Q: What does rev-vdW-DF2 give for TaCdS2 [P-6m2, #187]?
A: The volume is 20 Å³/atom.